Relaxed structures from a DFT study of an N dangling bond (backed by two Ga and one Al) near the interface of Al2O3 on Al0.25Ga0.75N(0001)

They can include metastable forms and reference structures, such as a clean host or a free molecule. Learned potentials proposed many of the starting structures, and made any amorphous part.

A reaction's end (Al71Ga56H4N75O79), relaxed in r2SCAN:
285
Lattice="11.4785 0 0 -0.4415 11.47 0 -0.3357 -0.4538 23.5157" pbc="T T T"
N 3.488 0.887 0.015
N 5.574 3.178 0.038
N 8.719 2.399 0.15
N 2.526 4.001 0.121
N 10.946 4.796 0.112
N 7.84 5.496 0.066
N 0.798 10.092 0.061
N 0.352 1.683 0.195
N 4.708 6.291 0.203
N 6.917 8.594 0.184
N 6.532 0.165 0.316
N 1.731 7.082 0.277
N 10.037 7.845 0.325
N 3.944 9.329 0.254
N 9.11 10.922 0.329
Al 5.171 1.459 0.726
Ga 2.178 2.18 0.722
Ga 10.471 3.007 0.748
Ga 7.345 3.72 0.686
Ga 4.319 4.465 0.766
Ga 1.216 5.255 0.804
Ga 9.567 6.001 0.809
Ga 6.536 6.764 0.78
Al 3.483 7.574 0.845
Ga 2.562 10.624 0.758
Ga 10.953 11.34 0.805
Al 8.28 0.72 0.88
Ga 0.351 8.353 0.85
Ga 8.662 9.093 0.899
Al 5.661 9.837 0.859
N 5.166 1.393 2.671
N 2.147 2.169 2.698
N 10.51 2.97 2.702
N 7.392 3.727 2.686
N 4.31 4.49 2.726
N 6.517 6.799 2.735
N 3.392 7.559 2.732
N 5.655 9.893 2.746
N 2.546 10.669 2.72
N 10.943 11.372 2.749
N 8.235 0.683 2.759
N 1.234 5.304 2.757
N 9.607 6.014 2.763
N 0.389 8.306 2.792
N 8.719 9.091 2.816
Al 6.497 0.184 3.339
Al 3.438 0.932 3.335
Ga 5.633 3.193 3.319
Ga 2.542 3.976 3.341
Ga 3.864 9.364 3.346
Ga 0.36 1.698 3.352
Ga 8.729 2.476 3.352
Ga 10.944 4.746 3.378
Ga 7.826 5.502 3.357
Ga 4.747 6.283 3.351
Al 1.677 7.045 3.374
Ga 10.064 7.807 3.381
Ga 6.946 8.58 3.405
Ga 0.803 10.115 3.395
Ga 9.158 10.892 3.391
N 6.517 0.178 5.24
N 3.402 0.896 5.253
N 0.309 1.722 5.312
N 8.781 2.476 5.312
N 5.642 3.213 5.278
N 2.54 3.976 5.295
N 10.924 4.705 5.34
N 7.807 5.544 5.311
N 4.792 6.314 5.309
N 1.661 7.035 5.273
N 10.031 7.838 5.332
N 3.836 9.387 5.298
N 0.822 10.126 5.342
N 9.168 10.838 5.344
N 6.985 8.561 5.356
Ga 8.282 0.68 5.924
Ga 5.172 1.429 5.901
Ga 2.095 2.191 5.943
Al 10.501 2.957 5.946
Ga 7.412 3.732 5.916
Ga 4.317 4.506 5.888
Ga 1.219 5.254 5.948
Ga 9.603 6.025 5.919
Al 6.527 6.805 5.908
Ga 3.426 7.58 5.914
Ga 0.344 8.326 5.935
Al 8.731 9.085 5.929
Ga 5.629 9.867 5.913
Al 2.548 10.632 5.923
Ga 11.386 -0.082 5.959
N 4.27 4.495 7.83
N 6.533 6.807 7.797
N 8.753 9.097 7.826
N 2.567 10.607 7.825
N -0.059 -0.051 7.919
N 8.285 0.705 7.884
N 5.159 1.445 7.852
N 2.058 2.227 7.923
N 10.498 2.903 7.859
N 7.439 3.699 7.871
N 1.251 5.225 7.926
N 9.617 6.011 7.862
N 3.432 7.623 7.868
N 0.347 8.315 7.885
N 5.584 9.875 7.862
Ga 5.628 3.235 8.438
Ga 4.758 6.299 8.413
Ga 6.962 8.617 8.44
Ga 6.502 0.192 8.501
Ga 3.395 0.922 8.51
Al 0.33 1.688 8.541
Al 8.749 2.447 8.463
Al 2.573 3.969 8.477
Ga 10.906 4.719 8.504
Ga 7.84 5.523 8.467
Ga 1.678 7.052 8.505
Ga 10.057 7.793 8.505
Al 3.855 9.378 8.471
Ga 0.807 10.095 8.535
Ga 9.194 10.884 8.499
N 8.778 2.465 10.349
N 4.768 6.279 10.333
N 5.605 3.271 10.376
N 2.654 3.98 10.389
N 7.813 5.535 10.417
N 6.938 8.697 10.375
N 3.855 9.415 10.368
N 9.214 10.883 10.447
N 6.461 0.205 10.464
N 3.368 0.89 10.482
N 0.304 1.682 10.493
N 10.877 4.696 10.478
N 1.694 7.029 10.481
N 10.062 7.759 10.454
N 0.851 10.045 10.502
Ga 7.407 3.714 10.917
Ga 1.236 5.2 10.889
Ga 5.124 1.514 11.029
Al 10.459 2.93 11.046
Al 4.384 4.562 10.985
Ga 6.504 6.864 10.958
Ga 3.495 7.598 10.974
Ga 8.748 9.107 11.001
Al 5.596 9.907 10.989
Ga 8.28 0.683 11.065
Ga 2.085 2.229 11.065
Ga 0.34 8.257 11.144
Al 2.553 10.599 11.113
Ga -0.06 -0.184 11.184
Ga 9.541 6.008 11.173
H 8.309 0.685 12.6
O 4.745 4.765 12.746
O 1.167 4.992 12.72
O 6.601 7.338 12.726
O 5.341 9.902 12.73
O 7.341 3.366 12.752
O 3.874 7.476 12.778
O 9.069 8.959 12.824
O 4.737 2.025 12.851
O 10.41 2.976 12.872
O 2.594 10.786 12.91
O 1.873 2.425 12.988
O 9.007 6.105 13.007
O 0.236 7.877 13.048
O -0.244 10.727 12.99
Al 5.695 3.39 13.625
Al 8.16 7.643 13.556
Al 8.765 2.849 13.749
Al 0.517 3.565 13.67
Al 5.325 8.286 13.696
Al 3.99 6.029 13.802
Al 0.839 6.375 13.783
Al 4.173 10.731 13.831
Al 10.576 9.191 13.947
Al 3.321 2.171 13.987
Al 1.144 11.159 14.187
O 8.691 1.28 14.624
O -0.36 5.351 14.598
O 2.407 6.171 14.655
O 5.548 0.399 14.817
O 4.145 3.548 14.84
Al 9.338 5.7 14.795
O 6.968 8.558 14.755
O 5.104 6.769 14.918
O 4.246 9.302 14.866
O 3.098 0.697 14.999
O 9.605 7.598 14.987
O 0.441 0.805 15.058
O 6.686 2.913 15.087
O 9.032 3.949 15.056
O 0.754 9.653 15.122
O 9.478 10.192 15.119
Al 10.169 0.445 15.259
Al 7.047 1.087 15.438
O 0.866 3.356 15.403
O 7.527 5.848 15.522
Al 8.004 9.543 15.845
Al 6.512 7.231 16.011
Al 7.5 4.137 16.182
Al -0.112 4.742 16.332
Al 4.512 0.758 16.355
Al 2.356 6.355 16.424
O 7.268 11.011 16.413
Al 0.557 1.929 16.553
Al 4.35 3.87 16.583
Al 4.032 9.032 16.557
O 2.516 8.104 16.735
O 10.312 1.28 16.783
O 9.749 5.691 16.818
Al 0.993 9.12 16.774
O 0.739 6.146 16.881
Al 9.652 7.474 16.906
O 6.15 1.343 17.04
O 7.989 8.168 16.981
O 3.817 2.274 17.129
O 5.931 4.426 17.228
O 5.312 7.948 17.222
O 3.268 5.12 17.291
O 10.809 8.783 17.298
O 3.953 10.664 17.297
O -0.207 3.411 17.55
O 8.488 3.703 17.667
Al 7.161 0.293 17.936
O 1.513 1.324 17.991
Al 9.61 2.386 17.952
O 1.57 9.811 18.364
Al 9.077 5.249 18.556
O 8.485 1.111 18.655
Al 3.268 2.238 18.81
O 9.725 7.122 18.863
Al 5.066 7.582 18.944
Al 10.273 9.207 18.974
Al 1.519 -0.081 19.101
Al 5.888 4.547 19.051
O 5.898 10.709 19.091
O 2.102 3.594 19.206
Al 2.922 5.223 19.243
O 8.677 10.021 19.204
Al 4.082 10.572 19.215
O -0.635 10.923 19.181
Al 0.276 3.365 19.335
O 4.646 5.919 19.305
O 3.742 8.732 19.263
O 1.685 6.565 19.359
O 3.398 0.53 19.471
O 10.557 2.062 19.482
O 4.787 3.19 19.527
O 10.64 4.844 19.495
Al 1.944 8.369 19.525
Al 9.844 0.392 19.564
O 7.525 5.126 19.572
Al -0.183 6.576 19.692
Al 7.104 9.603 19.721
O 6.495 8.008 19.804
O 0.118 8.431 19.952
O 1.578 -0.342 21.019
O 6.705 1.988 21.217
O 0.541 3.525 21.218
O 3.036 5.039 21.174
O 3.979 10.531 21.192
O 9.288 0.525 21.291
O 2.044 8.588 21.346
O 3.398 2.205 21.428
Al 5.219 2.85 21.415
O 5.787 4.675 21.42
Al 3.177 0.378 21.549
O 8.926 3.764 21.47
Al 7.583 5.045 21.511
O 10.814 6.288 21.457
O 7.226 9.676 21.494
O 8.013 6.841 21.604
O 4.816 7.557 21.594
O 10.013 9.196 21.617
Al 0.467 9.518 21.626
Al 10.585 4.464 21.71
Al 8.325 2.035 21.768
Al 2.232 3.555 21.755
Al 6.618 7.99 21.754
Al 4.462 5.811 21.85
Al 3.666 8.921 21.905
Al 9.623 7.458 22.014
Al 8.739 10.393 22.026
H 0.011 1.206 22.689
H 6.225 -0.307 22.806
H 1.361 6.649 22.772

A reaction's end (Al71Ga56H4N75O79), relaxed in r2SCAN:
285
Lattice="11.4785 0 0 -0.4415 11.47 0 -0.3357 -0.4538 23.5157" pbc="T T T"
N 3.491 0.879 0.015
N 5.574 3.168 0.036
N 10.957 4.778 0.129
N 7.84 5.483 0.062
N 0.806 10.075 0.06
N 0.355 1.658 0.212
N 8.728 2.39 0.159
N 2.519 3.96 0.182
N 1.792 7.019 0.221
N 6.927 8.588 0.193
N 6.537 0.155 0.322
N 4.742 6.287 0.263
N 10.053 7.827 0.328
N 3.95 9.32 0.268
N 9.112 10.91 0.327
Al 5.173 1.445 0.734
Ga 7.352 3.709 0.695
Ga 2.173 2.149 0.761
Ga 10.486 2.995 0.763
Ga 4.321 4.454 0.795
Ga 1.236 5.303 0.814
Ga 9.579 5.988 0.81
Ga 6.557 6.761 0.81
Ga 0.442 8.255 0.777
Ga 2.563 10.607 0.764
Ga 10.959 11.305 0.811
Al 8.286 0.709 0.885
Al 3.439 7.549 0.855
Ga 8.685 9.078 0.904
Al 5.664 9.824 0.872
N 5.17 1.383 2.676
N 2.152 2.146 2.724
N 10.515 2.953 2.714
N 7.396 3.716 2.691
N 4.317 4.477 2.746
N 2.554 10.658 2.725
N 8.24 0.672 2.763
N 1.235 5.279 2.786
N 9.612 5.998 2.765
N 6.535 6.789 2.757
N 3.415 7.555 2.759
N 0.399 8.29 2.769
N 8.728 9.079 2.819
N 5.666 9.884 2.756
N 10.948 11.355 2.753
Al 6.504 0.174 3.343
Al 3.444 0.915 3.346
Ga 5.639 3.181 3.329
Ga 0.362 1.679 3.361
Ga 8.735 2.464 3.355
Ga 2.542 3.962 3.35
Ga 10.952 4.732 3.384
Ga 7.839 5.49 3.366
Ga 4.757 6.278 3.358
Al 1.686 7.032 3.354
Ga 10.086 7.797 3.364
Ga 6.959 8.572 3.412
Ga 3.873 9.352 3.352
Ga 0.807 10.086 3.381
Ga 9.165 10.879 3.392
N 6.523 0.17 5.244
N 3.409 0.885 5.262
N 0.313 1.71 5.32
N 8.784 2.466 5.316
N 5.649 3.203 5.287
N 2.547 3.963 5.307
N 10.926 4.694 5.348
N 7.814 5.533 5.319
N 4.8 6.303 5.32
N 1.667 7.026 5.27
N 10.038 7.829 5.327
N 3.843 9.38 5.307
N 0.828 10.114 5.337
N 9.173 10.829 5.347
N 6.992 8.553 5.363
Ga 8.288 0.67 5.923
Ga 5.179 1.419 5.904
Ga 2.1 2.18 5.943
Al 10.505 2.947 5.947
Ga 7.419 3.723 5.919
Ga 4.322 4.497 5.89
Ga 1.224 5.248 5.941
Ga 9.609 6.019 5.915
Al 6.534 6.797 5.91
Ga 3.429 7.571 5.908
Ga 0.351 8.314 5.927
Al 8.739 9.075 5.926
Ga 5.635 9.859 5.914
Al 2.551 10.62 5.921
Ga -0.086 -0.096 5.955
N 4.274 4.488 7.834
N 6.538 6.801 7.8
N 8.756 9.092 7.825
N 2.568 10.6 7.824
N -0.055 -0.059 7.918
N 8.289 0.699 7.884
N 5.165 1.438 7.856
N 2.061 2.219 7.925
N 10.499 2.895 7.86
N 7.444 3.693 7.875
N 1.253 5.218 7.926
N 9.618 6.007 7.861
N 3.434 7.617 7.869
N 0.35 8.309 7.884
N 5.589 9.869 7.864
Ga 5.633 3.229 8.434
Ga 4.762 6.294 8.406
Ga 6.966 8.612 8.437
Ga 6.508 0.185 8.497
Ga 3.399 0.913 8.503
Al 0.333 1.681 8.534
Al 8.751 2.44 8.463
Al 2.575 3.962 8.47
Ga 10.906 4.713 8.494
Ga 7.843 5.518 8.466
Ga 1.681 7.045 8.498
Ga 10.059 7.787 8.499
Al 3.859 9.374 8.465
Ga 0.811 10.088 8.529
Ga 9.197 10.878 8.494
N 4.77 6.277 10.328
N 8.777 2.46 10.35
N 5.609 3.266 10.374
N 2.656 3.975 10.386
N 7.811 5.532 10.42
N 10.059 7.757 10.449
N 6.938 8.694 10.375
N 3.857 9.417 10.364
N 9.216 10.882 10.443
N 6.468 0.201 10.461
N 3.374 0.884 10.476
N 0.305 1.681 10.488
N 10.868 4.692 10.467
N 1.692 7.022 10.483
N 0.853 10.046 10.501
Ga 7.409 3.71 10.915
Ga 1.229 5.188 10.869
Ga 5.132 1.507 11.015
Ga 2.091 2.22 11.044
Al 10.458 2.927 11.036
Al 4.387 4.558 10.97
Ga 6.504 6.863 10.958
Ga 3.497 7.6 10.953
Ga 8.747 9.107 10.992
Al 5.598 9.907 10.986
Ga 8.283 0.678 11.067
Ga 0.336 8.259 11.126
Al 2.556 10.598 11.111
Ga -0.06 -0.182 11.175
Ga 9.539 6.008 11.169
H 8.315 0.68 12.603
O 4.746 4.764 12.734
O 1.111 4.955 12.701
O 6.604 7.341 12.728
O 5.347 9.919 12.731
O 4.752 2.013 12.838
O 7.344 3.368 12.756
O 3.9 7.506 12.754
O 9.062 8.977 12.82
O 10.411 2.962 12.869
O 2.597 10.797 12.913
O 1.884 2.393 12.978
O 9.011 6.117 13.01
O 0.216 7.891 13.028
O -0.248 10.75 12.987
Al 5.697 3.387 13.614
Al 0.534 3.508 13.643
Al 8.162 7.657 13.554
Al 8.773 2.864 13.749
Al 0.8 6.368 13.721
Al 5.333 8.305 13.691
Al 4.003 6.053 13.755
Al 4.178 10.739 13.834
Al 10.567 9.216 13.936
Al 3.338 2.144 13.967
Al 1.138 11.172 14.182
O 8.685 1.302 14.635
O -0.367 5.421 14.629
O 2.391 6.202 14.551
O 5.539 0.417 14.825
O 4.147 3.522 14.815
Al 9.333 5.725 14.805
O 6.953 8.567 14.756
O 5.088 6.772 14.912
O 4.255 9.313 14.874
O 3.092 0.698 15.011
O 9.562 7.625 14.993
O 0.441 0.815 15.07
O 6.671 2.934 15.103
O 9.03 3.97 15.055
O 0.732 9.667 15.112
O 9.468 10.211 15.116
Al 10.164 0.462 15.266
Al 7.04 1.102 15.446
O 0.843 3.364 15.383
O 7.517 5.861 15.551
Al 7.993 9.557 15.837
Al 6.491 7.241 16.015
Al 7.501 4.151 16.192
Al -0.111 4.754 16.324
Al 2.355 6.406 16.289
Al 4.504 0.77 16.366
O 7.26 11.025 16.411
Al 4.388 3.856 16.538
Al 0.553 1.95 16.562
Al 4.024 9.047 16.567
O 2.492 8.13 16.695
O 10.312 1.292 16.791
O 9.764 5.718 16.825
Al 0.974 9.152 16.768
O 0.823 6.076 16.923
Al 9.613 7.494 16.917
O 7.958 8.195 16.991
O 6.143 1.352 17.051
O 3.81 2.299 17.144
O 3.305 5.171 17.135
O 5.278 7.924 17.231
O 5.924 4.428 17.255
O 10.802 8.777 17.3
O 3.946 10.678 17.305
O -0.196 3.418 17.543
O 8.493 3.724 17.671
Al 7.158 0.297 17.942
O 1.507 1.391 18.046
Al 9.608 2.4 17.959
O 1.555 9.843 18.352
Al 9.068 5.263 18.568
O 8.48 1.125 18.654
Al 3.286 2.269 18.843
Al 2.826 5.32 18.896
O 9.692 7.135 18.869
Al 5.025 7.565 18.96
Al 10.265 9.225 18.978
Al 1.509 -0.054 19.118
Al 5.855 4.534 19.081
O 5.898 10.702 19.089
O 2.145 3.701 19.212
O 3.723 8.744 19.239
O 8.667 10.028 19.198
Al 4.083 10.583 19.229
O -0.645 10.942 19.167
Al 0.28 3.384 19.329
O 4.524 5.89 19.313
O 1.671 6.602 19.353
O 3.399 0.547 19.485
O 10.551 2.083 19.485
O 10.65 4.86 19.46
Al 1.927 8.407 19.524
Al 9.836 0.407 19.568
O 4.807 3.154 19.56
O 7.494 5.121 19.588
Al -0.212 6.592 19.699
Al 7.099 9.578 19.707
O 6.466 7.988 19.8
O 0.106 8.441 19.946
O 1.562 -0.323 21.021
O 6.723 2.007 21.231
O 0.537 3.527 21.211
O 3.98 10.539 21.194
O 9.288 0.524 21.292
O 2.048 8.635 21.321
O 3.368 2.243 21.425
O 5.725 4.69 21.416
O 10.769 6.274 21.436
Al 5.228 2.836 21.453
O 8.929 3.771 21.469
Al 7.571 5.044 21.526
O 2.816 5.235 21.53
O 7.224 9.667 21.48
Al 3.166 0.381 21.559
O 7.996 6.84 21.606
O 4.805 7.566 21.598
O 10.006 9.191 21.614
Al 0.466 9.517 21.645
Al 10.583 4.468 21.747
Al 8.341 2.039 21.783
Al 2.178 3.516 21.848
Al 6.615 7.994 21.77
Al 4.475 5.848 21.938
Al 3.652 8.934 21.929
Al 9.612 7.452 22.024
Al 8.734 10.388 22.026
H 2.202 5.82 22.106
H 0.021 1.179 22.706
H 6.228 -0.321 22.811

A reaction's end (Al71Ga56H4N75O79), relaxed in HSE06:
285
Lattice="11.4785 0 0 -0.4415 11.47 0 -0.3357 -0.4538 23.5157" pbc="T T T"
N 3.487 0.887 0.017
N 5.572 3.181 0.046
N 2.525 4 0.12
N 10.946 4.795 0.118
N 7.838 5.496 0.072
N 0.798 10.092 0.066
N 0.353 1.684 0.205
N 8.72 2.399 0.157
N 4.706 6.292 0.208
N 6.916 8.595 0.189
N 6.53 0.165 0.322
N 1.73 7.083 0.284
N 10.036 7.845 0.328
N 3.942 9.33 0.255
N 9.11 10.923 0.33
Al 5.169 1.46 0.729
Ga 2.179 2.18 0.725
Ga 7.343 3.72 0.689
Ga 10.472 3.007 0.754
Ga 4.315 4.465 0.769
Ga 1.217 5.255 0.806
Ga 9.567 6.001 0.809
Ga 6.534 6.765 0.782
Al 3.482 7.575 0.849
Ga 2.562 10.625 0.76
Ga 10.952 11.341 0.809
Al 8.278 0.72 0.884
Ga 0.351 8.354 0.854
Ga 8.662 9.095 0.9
Al 5.66 9.837 0.863
N 5.164 1.395 2.675
N 2.147 2.17 2.701
N 10.509 2.971 2.708
N 7.391 3.727 2.69
N 4.309 4.491 2.729
N 6.516 6.8 2.738
N 3.392 7.562 2.736
N 5.653 9.892 2.749
N 2.545 10.67 2.722
N 8.235 0.683 2.762
N 1.233 5.303 2.759
N 9.606 6.014 2.765
N 0.387 8.308 2.795
N 8.718 9.091 2.817
N 10.942 11.372 2.752
Al 6.496 0.184 3.338
Al 3.436 0.932 3.336
Ga 5.632 3.195 3.32
Ga 2.543 3.977 3.345
Ga 3.861 9.367 3.347
Ga 0.359 1.699 3.354
Ga 8.728 2.477 3.353
Ga 10.943 4.748 3.38
Ga 7.825 5.503 3.357
Ga 4.746 6.284 3.352
Al 1.676 7.045 3.375
Ga 10.062 7.807 3.382
Ga 6.947 8.579 3.405
Ga 0.803 10.117 3.397
Ga 9.157 10.89 3.393
N 6.517 0.179 5.24
N 3.4 0.898 5.255
N 0.309 1.722 5.313
N 8.779 2.477 5.313
N 5.64 3.214 5.279
N 2.54 3.977 5.298
N 10.923 4.707 5.341
N 7.807 5.544 5.312
N 4.79 6.315 5.31
N 1.661 7.036 5.274
N 10.031 7.838 5.334
N 3.835 9.388 5.299
N 0.821 10.128 5.343
N 9.169 10.839 5.346
N 6.984 8.563 5.356
Ga 8.282 0.681 5.923
Ga 5.172 1.43 5.899
Ga 2.093 2.193 5.944
Al 10.5 2.958 5.945
Ga 7.411 3.734 5.915
Ga 4.316 4.507 5.889
Ga 1.219 5.254 5.948
Ga 9.601 6.026 5.92
Al 6.527 6.806 5.908
Ga 3.425 7.582 5.914
Ga 0.344 8.328 5.935
Al 8.731 9.086 5.93
Ga 5.628 9.869 5.912
Al 2.548 10.632 5.923
Ga 11.386 -0.08 5.961
N 4.269 4.497 7.831
N 6.532 6.808 7.797
N 8.752 9.1 7.826
N 2.566 10.608 7.824
N -0.058 -0.05 7.919
N 8.283 0.707 7.883
N 5.158 1.446 7.851
N 2.057 2.229 7.922
N 10.498 2.906 7.857
N 7.436 3.701 7.869
N 1.25 5.227 7.925
N 9.617 6.013 7.862
N 3.432 7.623 7.867
N 0.347 8.316 7.885
N 5.584 9.877 7.86
Ga 5.626 3.236 8.437
Ga 4.757 6.299 8.412
Ga 6.96 8.619 8.436
Ga 6.5 0.193 8.499
Ga 3.395 0.923 8.507
Al 0.329 1.691 8.541
Al 8.748 2.45 8.457
Al 2.571 3.971 8.477
Ga 10.906 4.719 8.502
Ga 7.84 5.524 8.465
Ga 1.679 7.054 8.505
Ga 10.057 7.794 8.502
Al 3.856 9.38 8.466
Ga 0.808 10.096 8.534
Ga 9.194 10.887 8.498
N 8.776 2.473 10.34
N 4.769 6.28 10.333
N 5.603 3.272 10.374
N 2.652 3.982 10.389
N 7.811 5.538 10.414
N 6.939 8.7 10.37
N 3.854 9.416 10.364
N 9.215 10.885 10.445
N 6.461 0.208 10.461
N 3.367 0.893 10.478
N 0.304 1.683 10.493
N 10.875 4.7 10.474
N 1.694 7.03 10.479
N 10.062 7.761 10.45
N 0.851 10.045 10.5
Ga 7.404 3.717 10.914
Ga 1.234 5.201 10.888
Ga 5.123 1.515 11.024
Al 10.457 2.934 11.04
Al 4.384 4.563 10.984
Ga 6.504 6.868 10.956
Ga 3.496 7.599 10.968
Ga 8.748 9.108 10.998
Al 5.594 9.909 10.985
Ga 8.282 0.69 11.053
Ga 2.085 2.232 11.064
Ga 0.34 8.256 11.142
Al 2.554 10.602 11.108
Ga -0.058 -0.183 11.181
Ga 9.538 6.012 11.169
H 8.321 0.719 12.593
O 7.336 3.367 12.747
O 1.156 4.99 12.718
O 6.607 7.351 12.721
O 5.334 9.908 12.725
O 4.74 2.021 12.844
O 4.737 4.761 12.75
O 3.883 7.481 12.77
O 9.076 8.959 12.82
O 10.406 2.978 12.866
O 2.594 10.787 12.905
O 1.879 2.429 12.988
O 9.007 6.113 13.004
O 0.239 7.874 13.046
O -0.237 10.727 12.988
Al 5.693 3.382 13.625
Al 8.165 7.648 13.555
Al 8.757 2.849 13.747
Al 0.512 3.562 13.665
Al 5.329 8.294 13.691
Al 3.998 6.041 13.794
Al 0.838 6.371 13.784
Al 4.168 10.734 13.832
Al 10.582 9.194 13.942
Al 3.328 2.159 13.981
Al 1.143 11.152 14.188
O 8.697 1.278 14.621
O -0.364 5.356 14.596
O 2.414 6.169 14.645
O 5.551 0.399 14.814
O 4.156 3.523 14.845
Al 9.334 5.705 14.793
O 6.974 8.561 14.751
O 5.111 6.78 14.91
O 4.251 9.306 14.864
O 3.108 0.683 14.99
O 9.027 3.955 15.048
O 9.597 7.601 14.987
O 0.447 0.797 15.066
O 6.699 2.909 15.081
O 0.751 9.646 15.122
O 9.486 10.194 15.112
Al 10.174 0.446 15.258
Al 7.052 1.082 15.432
O 0.843 3.351 15.398
O 7.526 5.851 15.533
Al 8.017 9.54 15.836
Al 6.516 7.239 16.004
Al 7.506 4.137 16.181
Al -0.117 4.74 16.327
Al 4.522 0.75 16.352
Al 2.361 6.345 16.417
O 7.28 11.008 16.402
Al 0.554 1.93 16.557
Al 4.357 3.854 16.588
Al 4.033 9.026 16.553
O 2.518 8.098 16.727
O 10.315 1.286 16.778
O 9.751 5.689 16.817
Al 0.991 9.104 16.771
O 0.746 6.139 16.866
Al 9.647 7.469 16.908
O 6.159 1.329 17.032
O 7.99 8.173 16.977
O 3.823 2.26 17.136
O 5.934 4.411 17.231
O 5.313 7.944 17.221
O 3.272 5.109 17.287
O 10.808 8.773 17.301
O 3.955 10.657 17.296
O -0.202 3.412 17.553
O 8.495 3.703 17.666
Al 7.17 0.28 17.926
O 1.512 1.327 18
Al 9.614 2.384 17.951
O 1.563 9.802 18.36
O 8.491 1.101 18.646
Al 9.081 5.243 18.558
Al 3.264 2.233 18.813
O 9.724 7.111 18.861
Al 5.063 7.584 18.943
Al 10.28 9.211 18.974
Al 1.521 -0.087 19.1
Al 5.887 4.545 19.051
O 5.902 10.704 19.086
O 2.104 3.591 19.217
Al 2.924 5.22 19.244
O 8.683 10.016 19.221
Al 4.082 10.568 19.212
O -0.635 10.924 19.183
Al 0.275 3.364 19.337
O 4.646 5.92 19.3
O 3.737 8.73 19.262
O 1.68 6.562 19.358
O 3.396 0.523 19.47
O 10.553 2.063 19.481
O 4.783 3.195 19.532
O 10.641 4.841 19.499
Al 1.939 8.366 19.527
Al 9.844 0.392 19.567
O 7.526 5.117 19.576
Al -0.188 6.572 19.694
Al 7.106 9.603 19.728
O 6.485 8.016 19.812
O 0.113 8.427 19.956
O 1.58 -0.349 21.018
O 6.706 2.004 21.228
O 0.541 3.528 21.219
O 3.04 5.038 21.175
O 3.977 10.527 21.19
O 9.281 0.527 21.292
O 2.041 8.586 21.346
O 3.399 2.2 21.428
Al 5.217 2.856 21.419
O 5.784 4.68 21.426
Al 3.177 0.373 21.548
O 8.926 3.766 21.48
Al 7.581 5.043 21.516
O 10.804 6.286 21.458
O 7.228 9.673 21.499
O 8.008 6.841 21.609
O 4.813 7.556 21.602
O 10.016 9.195 21.627
Al 0.469 9.517 21.63
Al 10.584 4.464 21.714
Al 8.322 2.038 21.777
Al 2.234 3.554 21.75
Al 6.615 7.991 21.758
Al 4.46 5.811 21.856
Al 3.662 8.921 21.904
Al 9.619 7.458 22.017
Al 8.74 10.393 22.026
H 0.01 1.208 22.702
H 6.223 -0.309 22.814
H 1.364 6.653 22.781
